Simulation summary

At the HSE06 level, CdZn3Hg2S5Se (space group Cm) shows a softest optical mode frequency at q = 0 (negative if unstable) of 22.60 cm-1. At the PBEsol level, L12 VRh3 (uniaxial [001] strain of +2.4%, laterally clamped) shows a softest optical mode frequency at q = 0 (negative if unstable) of 99.21 cm-1.